First-principles data

formula, space group, system, theory, remark, result
PaLaO4, R-3m, -, r²SCAN, -, atomic volume 14.2 Å³/atom
BeAlAsTe, P63mc, "bands: hse06, direction: fastest, kelvin: 300, field: 100, length: 50", ensemble Monte Carlo (on r2SCAN's valleys corrected by HSE06), -, peak electron drift velocity 1.19 10⁷ cm/s; electric field to reach 90% of the maximum electron drift velocity 69 kV/cm; drop in electron drift velocity from its peak to its value at twice the peak field 12 %; electron drift velocity vd at E = 100 kV/cm 1.17 10⁷ cm/s; average electron energy at 100 kV/cm 0.124 eV; electron ⟨v⟩ over the first 50 nm travelled at F = 100 kV/cm 1.21 10⁷ cm/s
ordered In0.25Al0.75Bi, I-42m, -, r²SCAN, -, calculated E_gap 0.00 eV
MnBi2O4, P42/mbc, -, r2SCAN+U, -, E_f -1.53 eV atom⁻¹
Cu7Ba5K7O12, Cm, -, r2SCAN+U, -, bulk elastic modulus 50 GPa
majindeite (Mo3Mg2O8), -, -, "MPB, on r2SCAN with the gap of HSE06", -, shortest wavelength with anomalous dispersion in a waveguide 717 nm
PbPtS3, Pnma, -, r2SCAN+rVV10, -, atomic volume 20.7 Å³/atom
CaZn2Ga2P4, R-3m, -, r²SCAN, -, E_f -0.59 eV atom⁻¹
(101) RuReP surface, Pnma, -, r²SCAN, -, E_surf 2.37 J/m^2
In5Cs3F12, Im-3m, -, r2SCAN+rVV10, -, atomic volume 18.7 Å³/atom
Tl2Ge2Te3, C2/c, -, r2SCAN+rVV10, -, atomic volume 31.8 Å³/atom
Pd3CuO4, Pmna, temperature: 300, Boltzmann equation in r2SCAN+U, without scattering by spins, "isotropically averaged lattice contribution to the thermal conductivity at room temperature (DFT+U, r2SCAN functional) 55.4 W/mK; lowest directional κL at room temperature (r2SCAN+U, phonon BTE) 50.53 W/mK; r2SCAN+U Boltzmann-transport phonon thermal conductivity anisotropy factor (highest/lowest direction) at room temperature 1.15"
Zr3HfMg2N6, P3m1, -, r²SCAN, -, bulk elastic modulus 204 GPa
Ni5Hf6Sb8, I-4, -, r²SCAN, -, bulk elastic modulus 126 GPa
IrTe3, Pca21, (210) surface, r2SCAN+rVV10, perhaps lowered by a distortion, E_surf 0.70 J/m^2
Zr3MgCN3, Pm-3m, -, r²SCAN, -, E_f -1.59 eV atom⁻¹
ZnIr5NiLi3, Amm2, -, r²SCAN, -, volumetric mass density 14.06 g cm⁻³; energy relative to competing phases 103 meV per atom; cohesive energy per atom 4.79 eV atom⁻¹; density of states at the Fermi level 0.82 per eV per atom
AlMo2Nb, Ama2, -, "r2SCAN, for the best-conducting or the mean polarisation", above a zero of ε1 at 0.25 eV that is too damped to count, first plasmon energy Ep (best-conducting or mean polarisation) 20.73 eV
ZrScN2, P63/mmc, -, r²SCAN, -, shear modulus 158 GPa; Young's modulus (Y) 387 GPa
BeZnS2, I-42d, "temperature: 300, mass of: Be, mass: 65.4", "Boltzmann equation in r2SCAN, with Be's mass set to 65.4", -, "average lattice thermal conductivity at room temperature (BTE, r2SCAN) with the atomic mass of one element changed 29.44 W/mK; lattice thermal conductivity along the most conductive direction at room temperature (BTE, r2SCAN, atomic mass of one element changed) 29.81 W/mK; minimum over directions of the lattice thermal conductivity κl at room temperature from r2SCAN Boltzmann transport with mass substitution on one element 28.70 W/mK; ratio of maximum to minimum directional lattice thermal conductivity at room temperature from the Boltzmann transport equation with r2SCAN and an altered atomic mass for one element 1.04; orientationally averaged lattice thermal conductivity κl at room temperature with monoisotopic elements and mass substitution on one species (Peierls–Boltzmann equation, r2SCAN) 30.93 W/mK; mean fractional linewidth ⟨Γ/ω⟩ at room temperature from the phonon BTE (r2SCAN, one element assigned a different mass) 1.40 %"
AlGaO3, Pnma, -, a fit to the RPA's screening (on r2SCAN's bands), -, inverse screening length 1.46 Å⁻¹
OsSiS, Pmn21, -, HSE06, -, calculated lowest direct bandgap 1.76 eV
CdCsBr2Cl, P4/mmm, -, r²SCAN, -, volumetric mass density 4.52 g cm⁻³; energy relative to competing phases 20 meV per atom; cohesive energy per atom 2.72 eV atom⁻¹
stibiotantalite (TaSbO4), -, -, r2SCAN+rVV10, -, shear modulus 61 GPa; Young's modulus (Y) 150 GPa
P4S6, P21/c, -, r2SCAN+rVV10, -, bulk elastic modulus 12 GPa
Cs3In2GaSb12, C2, -, r²SCAN, -, volumetric mass density 4.79 g cm⁻³; energy relative to competing phases 38 meV per atom; cohesive energy per atom 2.54 eV atom⁻¹
AlGaLaN3, Cc, -, r²SCAN, -, E_f -1.24 eV atom⁻¹
GeNb9O9Cl20F, Cm, -, r2SCAN+D4, -, energy relative to competing phases 24 meV per atom
Mo2WO6, P-31m, -, r2SCAN+U, -, shear modulus 99 GPa; Young's modulus (Y) 262 GPa
half-Heusler BiRhTi, -, "temperature: 600, carriers: electrons, doping: 19", r²SCAN, -, AMSET peak σS² along the most favourable axis divided by σS² along the least favourable axis at equal n-type doping and 600 K 1.0; maximum n-type thermoelectric figure of merit at 600 K for an assumed κL 1.28; electron deformation potential 0.8 eV; ε_inf specified in the AMSET settings 19.9; static dielectric constant εs (AMSET input) 29.0; effective POP energy 31 meV
half-Heusler FeNbSb, -, -, r²SCAN, -, volumetric mass density 8.64 g cm⁻³; energy relative to competing phases -19 meV per atom; cohesive energy per atom 4.80 eV atom⁻¹
Fe2Mn3K2O10, C2/m, -, r2SCAN+U, the magnetic order is undecided, maximum local magnetic moment 3.97 μB; saturation magnetic polarisation Js 0.05 T; energy by which FM order is favored over the best competing order -34 meV per magnetic atom